DFT results

- monoclinic (P21/c) Hf0.5Zr0.5O2 with Ga on 12.5% of the cation sites and compensating vacancies on 3.12% of the O sites, clamped to the polar phase's (111) plane at 0% biaxial strain, in its own lowest orientation, one quasi-random Hf14Zr14Ga4O62 cell: DFT-PBEsol (remark: not checked against measurements; the monoclinic phase is strongly distorted) pseudocubic lattice parameter, shortest axis 5.059 Å, intermediate pseudocubic lattice parameter 5.141 Å, longest pseudocubic lattice parameter 5.371 Å
- 3-layer stack of WSi2N4 in AbBcBbA BaAcAaB AbBcBbA stacking, bottom-up stacking notation, uppercase anions: optB86b-vdW (remark: not checked against measurements) lattice constant set equal to that of the freestanding monolayer 2.908 Å, binding energy per interface between layers 30.07 meV Å⁻², electrostatic potential difference (vacuum above minus vacuum below) 0.0 mV, 2D electric polarization along the upward surface normal 0.000 pC/m
- W(NH₂)₂(g) dissociating to W(NH₂)(g) and NH₂(g): r2SCAN-D4//ωB97X-D3(BJ) (remark: not checked against measurements; a ground state's spin is unsure) bond strength (BDE, 0 K) 4.20 eV
- wurtzite CoO(0001) with 5.7 bridging OH per nm² (a model of cobalt's native oxide), HfCl4 adsorbed on a full inhibitor layer of acetic acid (bound by AcOH + OH* → C2H3O2* + H2O; 5.7 per nm²), 1.40 nm² cell: transition-state theory on r2SCAN+rVV10 (remark: not checked against measurements; with estimated vibrations) log10 k_des (k_des in s⁻¹) for desorption of the intact molecule at 150 °C 12.2
- (0001) face of beta-Si₃N₄ bearing 6.0 NH₂ and 6.0 NH species per square nanometre, In atom (bonded to 3 C, and to N of the surface) of intact adsorbed InMe3, surface coverage 0.67 nm⁻²: HSE06 ΔSCF on r2SCAN+rVV10 geometries (remark: not checked against measurements) XPS chemical shift of In 3d5/2 referenced to In bound to 3 C in gaseous In(CH3)3 -2.85 eV
- pre-reactive complex for gas-phase ligand exchange between InCl₃ and Al(CH₃)₃ to form In(CH₃)Cl₂ and Al(CH₃)₂Cl, S = 0: ωB97M-V//ωB97X-D3(BJ) (remark: not checked against measurements) 298 K enthalpy referenced to the isolated reactants -44.3 kJ/mol
- sphalerite-type ZnS(110) with a 2:1 mix of molecular and dissociated (SH + H) H₂S, totaling one molecule per surface Zn, band of the S-H stretch of SH bonded to Zn (mixed with the S-H stretch of SH2 bonded to Zn; the higher in wavenumber of 2 such; one mode per cell), simulation cell of 1.2 nm²: DFT-PBEsol (remark: not checked against measurements) integrated IR absorption intensity per cell, polarised along the surface normal 0.0 km/mol
- W₂N (I4₁/amd, tetragonal), randomly placed Al atoms on W sites, 6.2 defects per 100 lattice sites, i.e. 9% of the W sublattice: DFT-PBEsol g(E_F), electronic density of states per atom at the Fermi level 0.45 states/(eV atom)
- gaseous AlH3(NH3): PBE0-D3(BJ) R(Al-H), central atom-ligand 1.601 Å, R(Al-N), central atom-ligand 2.060 Å, q_IAO of the central Al 0.54 e, q_Bader(Al), central atom 2.27 e
- amorphous SiO₂ with 4.1 OH/nm², band of the bend of CH bonded to two C and Hf (mixed with the C-C stretch of CH bonded to two C and Hf; the 2nd highest in wavenumber of 5 such; 2 modes per cell) at the reacting site before the step O-H* + O-Hf(C5H5)(NMe2)2* → (O)2Hf(C5H5)(NMe2)* + HNMe2 (earlier: HfCp(NMe2)3 binds at O-H and loses NMe2 as HNMe2), simulation cell of 1.5 nm²: r2SCAN+rVV10 (remark: not checked against measurements; one small patch, and a learned potential made the glass) integrated IR absorption intensity per cell, polarised along the surface normal 1.5 km/mol
- ZnInGaO4 (R3m), B on Zn's site, ordered model, charge +1, no free-carrier scattering, 1e20 defects/cm³, averaged over directions: HSE06 (partly with r2SCAN force constants) + T-matrix and Boltzmann transport (remark: the same calculation in r2SCAN missed its lab check on dopants that give free carriers; the defect's scattering is probably a little low; the real, disordered material conducts heat much less well) lattice thermal conductivity κ_L at 300 K for a boundary mean free path of 20 nm 4.72 W/(m K), lattice thermal conductivity κ_L at 300 K for a boundary mean free path of 100 nm 7.66 W/(m K), lattice thermal conductivity κ_L at 300 K for a boundary mean free path of 1000 nm 12.6 W/(m K)
- substrate-free Hf₀.₅Zr₀.₅O₂ film 8 cation layers thick, cut parallel to the (011) plane of the monoclinic P21/c crystal, Hf and Zr ordered in alternating planes, 1 × (O → 2 F) per face per 38 Å² surface cell: r2SCAN+rVV10 (remark: not checked against measurements) d_7,8 (cation layers numbered from the higher-E_vac surface) 1.425 Å
- tBuNH2 adsorbed on hydroxylated monoclinic HfO2(-111), with 2.3 terminal OH and 2.3 bridging OH per nm², 0.76 intact molecules per nm²: ωB97M-V//r2SCAN+rVV10 (remark: not checked against measurements) E_ad (negative values indicate attraction to the surface) -1.66 eV
- a-SiOCN (11 at.% H, Si₄₀O₄₀N₁₈C₁₀H₁₄ supercell), one Kr atom, energetically preferred site in one glass model, centered 2.8 Å from the nearest atom of the unperturbed network, closest approach Kr–H at 2.80 Å: PBE0-D3(BJ) on r2SCAN+rVV10 geometries (remark: not checked against measurements; the glass is a bond-switching model) binding energy of the dissolved species in the host (free gas as zero, negative if bound) -0.35 eV
- third intermediate in the aqueous cleavage of the Si-O bond of SiF3-OSiH3 (a cluster model of SiO2) by water (helped by NH3), 3 further explicit waters, etchant at 1 mol/L, associative path; at this point: adduct: B3LYP-D4/C-PCM internuclear distance of the scissile Si–O bond to the leaving group 1.739 Å
- H-covered Ge(110), reaction SiH2Cl2(g) + H* → SiHCl2* + H2(g) (exchange with a surface group; the two bonds swap partners) at a surface Ge atom, 1.36 nm² cell: RPBE//r2SCAN+rVV10 (remark: not checked against measurements) forward reaction barrier from the adsorbed state 2.35 eV, apparent barrier referenced to separated reactants 2.48 eV, reverse activation barrier measured from the adsorbed final state 2.30 eV, energetic span of the reaction path, desorption included (largest rise from any state to a later one) 2.48 eV
- F in place of one Ni atom 0.7 Å below the Ni-terminated δ-Ni2Si(100) surface, axes b < a < c, F relaxes off the site: rev-vdW-DF2 (remark: this method missed its lab check on pure metals; the clean slab may be magnetic) E_sub (F from HF(g) − ½ H₂(g), Ni to FM bulk Ni) -0.35 eV
- SiH₃OC(CH₃)(CHC(CH₃)(O))_ad → acac_ad + SiH₃_ad on CoSi₂(111) (Si termination), acac: acetylacetonate: harmonic transition-state theory on RPBE//rev-vdW-DF2 (remark: a lower, chelated state may have been missed; the reactant is unbound in this method, so this means little) log10 of the rate constant of the forward reaction in s⁻¹ at 200 °C 9.8, log10 of the rate constant of the forward reaction in s⁻¹ at 300 °C 10.5, log10 of the rate constant of the forward reaction in s⁻¹ at 400 °C 11.1
- Al(111)/w-Al₀.₆₇Sc₀.₃₃N(0001)/Al(111) capacitor in short circuit, 8 cation planes thick, ordered alloy with zigzag chains of the rarer cation, fcc Al strained to fit the film, abrupt single-domain model, with 1/3 H added for each outermost cation at its top interface, polarized toward the top interface: PBEsol on r2SCAN+rVV10 geometries (remark: not checked against measurements; an electrode reconstructed; an electrode reconstructed in the reference capacitor) change in electron barrier height at the top interface relative to the stoichiometric interface -0.22 eV
- transition state of the gas-phase reaction Mo(MeCp)(CO)2(NO) + Si(OH)4 → Mo(OSi(OH)3)(CO)2(NO) + MeCpH, singlet path; second reactant: a molecular model of a silanol, in a model with no Si-H; surface modeled: silica; MeCpH: 1-methylcyclopentadiene: ωB97X-D3(BJ) (remark: another of the model's groups binds in the highest saddle, which may lie too low) interatomic distance R(Mo-C) of the cleaving bond 2.62 Å, Mo–C Mayer BO (bond being broken) 0.67, interatomic distance R(H-O) of the cleaving bond 1.23 Å, H–O Mayer BO (bond being broken) 0.39, forming Mo–O bond length 2.21 Å, Mayer bond order of the forming Mo-O bond 0.38
- anatase-type TiO₂ with Ti-site co-doping by 1 Al and 1 P per 16 formula units, lowest-energy configuration in the search, zero-stress geometry, symmetry P1, a ≤ b along the parent anatase axes, single-domain crystal at constant strain, 0 K: r2SCAN+rVV10 with PBEsol's Born charges and ε∞ (remark: this method missed its lab check; the cell is polar, so this may be a frozen ferroelectric's response) ε_r along b between E = −1 and +1 MV/cm 43.4, induced polarization along b at 1 MV/cm (stiffer sense) 3.74 μC/cm2, energy storage density at 1 MV/cm along b, in the stiffer direction 1.86 J/cm³, induced dipole moment per unit volume at 1 MV/cm along the dielectrically softer sense of b 3.78 μC/cm2, charged energy density for a b-axis field of 1 MV/cm with the dielectrically softer polarity 1.88 J/cm³
- non-crystalline In–Ga–Zn oxide with [In]:[Ga]:[Zn] = 2:3:1, Zn atom (bonded to 5 O; 3.02 Å from the defect) at an O vacancy holding one H (charge +1; as H on metal; the missing O was bonded to 1 In, 2 Ga and 1 Zn; nearest metals Ga at 2.0 Å, Ga at 2.2 Å, Zn at 2.2 Å, In at 2.6 Å and Ga at 2.9 Å): DFT-r2SCAN (remark: not checked against measurements; a learned potential made the glass; includes a lasting rearrangement of the glass; without the cell's charged background, about 0.2 eV higher per unit of positive charge; with the core hole its sign may differ) Zn 1s binding energy shift in the initial-state approximation, relative to the Zn mean in the pristine film 0.49 eV, initial-state chemical shift of the Zn 1s XPS binding energy from the same atom's defect-free value -0.10 eV
- Ge–Si bond oxidation in GeH(GeH₃)(SiH₃)-SiH₃ (SiGe cluster model) by aqueous H₂O₂, microsolvated by 3 additional H2O, c(etchant) = 1 mol/L, oxidation in multiple steps: PBE0-D3(BJ)/SMD//B3LYP-D4 (remark: this method missed its lab check; no saddle was found, so a constrained structure stands in for it) Gibbs energy of the first transition state relative to the separated reactants (Si-O forms, Ge-Si breaks and 2 H transfers, 25 °C) 115.1 kJ/mol
- CH₂C(CH)OH(ads) on Ru(101̄1): optB88-vdW//rev-vdW-DF2 (remark: the same calculation in rev-vdW-DF2 missed its lab check) formation energy E_f with respect to gaseous CH₄, H₂O and H₂ 2.28 eV